First-principles data

Sr5SnGe2 (space group I4/mcm) by r²SCAN → interband ε2 (3 eV) 11, interband ε2 (5 eV) 5.1